Simulation summary

gaseous SiMe2(NCO), name: (isocyanato)dimethylsilicon by ωB97X-D3(BJ) => silicon–carbon distance (centre to ligand) 1.872 Å, Si–N distance 1.732 Å, C-Si-C bond angle 112 degrees, C–Si–N angle 108 degrees
gas-phase ligand-exchange TS for Zn(CH3)2 + Si2H6 → ZnH(CH3) + CH3SiH2SiH3, singlet path by ωB97X-D3(BJ) => forming Si–C bond length 2.22 Å, Mayer bond index for the forming Si-C bond 0.60